Computed values

substrate-free ZrO2 film 6 cation layers thick, cut parallel to the (001) plane of the monoclinic P21/c crystal, 2 Dy_Zr and 1 V_O in a bare 2×1 cell of 54 Å², dopants in the first subsurface cation layer | one-shot HSE06 on r²SCAN+rVV10 orbitals and geometries (remark: not checked against measurements; includes a lasting rearrangement of the host) | ΔE_sol per Dy, C-type Dy2O3 → m-ZrO2 -0.094 eV per Dy
a free-standing (101) film of 6 cation layers cut from tetragonal (P42/nmc) Hf0.5Zr0.5O2, indexed on a 3.6 × 3.6 × 5.2 Å cell, Hf and Zr in alternate planes, bare, doped with 2 Dy for Hf and 1 O vacancy per 45 Å² cell, dopants in the outermost cation layer | r²SCAN+rVV10 (remark: not checked against measurements; the doped film is only metastable) | ΔE_sol per Dy, C-type Dy2O3 → m-HfO2 -0.847 eV per Dy | change in E_vac(dopant side) − E_vac(far side) due to doping -0.11 eV
freestanding anatase (I41/amd) TiO2 (101) slab with 6 cation layers, 2×1 cell, bare, 2 Dy and 1 V_O per 39 Å² cell with Dy substituted for Ti, dopants in the middle layers | LDA on r²SCAN+rVV10 geometries (remark: not checked against measurements) | solution energy (taking up bixbyite Dy2O3 and giving off rutile TiO2) 1.135 eV per Dy | absolute change on doping in the vacuum-level difference between the two faces 0.17 eV